DFT results

Task: estimate the MACE-MPA-0 (machine-learned potential) result for rhombohedral lanthanum aluminum oxide.
Answer: E_form -3.5 eV/atom
Experiment gives it a formation enthalpy of -3588 kJ/mol for La2Al2O6 (298 K).

Task: estimate the SevenNet-0 (machine-learned potential) result for InCr3 in Pm-3n, cubic.
Answer: E_form 0.3 eV/atom

Q: What does rev-vdW-DF2 give for Ge2RhSe2Te2 in C2/m, monoclinic?
A: The E_form is -0.2 eV/atom.

Task: estimate the DFT-r2SCAN result for In3AuPd12 in P4/mmm, tetragonal.
Answer: E_form -0.4 eV/atom

Q: What does rVV10 give for Ge2H6Zn in P21/c, monoclinic?
A: The E_form is 0.2 eV/atom.

Task: estimate the DFT (LDA) result for AgCuHgGeSe4 in Ama2 (remark: doubtful: it includes the strain energy of another functional's geometry).
Answer: E_form -0.1 eV/atom

Task: estimate the AM05 result for PtV in P4/nmm, tetragonal (remark: doubtful: it includes the strain energy of another functional's geometry).
Answer: E_form -0.4 eV/atom

Q: What does DFT-PBEsol give for Ag4Pd4Mg in I4/mmm, tetragonal?
A: The E_form is -0.2 eV/atom.

Task: estimate the PET-OMat-S (machine-learned potential) result for MoCr4 in R-3m, rhombohedral.
Answer: E_form 0.1 eV/atom

Task: estimate the DFT-PBEsol result for ordered PbHgSe1.5Te0.5 in P3m1, trigonal.
Answer: E_form -0.3 eV/atom

Q: What does r2SCAN+rVV10 give for HgTi2Br4 in C2/m, monoclinic?
A: The E_form is -1.3 eV/atom.

Task: estimate the DFT-r2SCAN result for VSc2AsO8 in I-4, tetragonal.
Answer: E_form -2.8 eV/atom

Q: What does DFT (LDA) give for C2H10N2OSe3W in P21/c, monoclinic (remark: doubtful: it includes the strain energy of another functional's geometry)?
A: The E_form is -0.5 eV/atom.

Q: What does DFT-r2SCAN give for RePt2 in I41/amd (remark: doubtful: it includes the strain energy of another functional's geometry)?
A: The E_form is 0.0 eV/atom.

Q: What does DFT (LDA) give for Ir2Nb3Hf3 in Pmm2, orthorhombic (remark: doubtful: it includes the strain energy of another functional's geometry)?
A: The E_form is -0.5 eV/atom.

Task: estimate the DFT-r2SCAN result for Y3Ni2AuAl3 in P-62m.
Answer: E_form -0.7 eV/atom

Q: What does PET-OMat-S (machine-learned potential) give for Cu3Ni3C2 in R32?
A: The E_form is 0.3 eV/atom.

Q: What does AM05 give for CoRuNb in P63/mmc, hexagonal?
A: The E_form is -0.2 eV/atom.

Q: What does DFT-r2SCAN give for ordered In2Si0.5Ge0.5S5 in P1, triclinic?
A: The E_form is -0.6 eV/atom.

Task: estimate the DFT-PBEsol result for Li2CrCl4 in C2/m.
Answer: E_form -1.5 eV/atom

Q: What does DFT (LDA) give for TiWMo2Si2Ge6 in Imm2 (remark: doubtful: it includes the strain energy of another functional's geometry)?
A: The E_form is -0.3 eV/atom.

Q: What does DFT-HSE06 give for In4HfSc in F-43m, cubic (remark: doubtful: it includes the strain energy of another functional's geometry)?
A: The E_form is -0.1 eV/atom.

Task: estimate the DFT-PBEsol result for NaRb2P in P63/mmc, hexagonal.
Answer: E_form -0.2 eV/atom

Task: estimate the r2SCAN+D3(BJ) result for ReMoS2Te2 in Cm, monoclinic.
Answer: E_form -0.4 eV/atom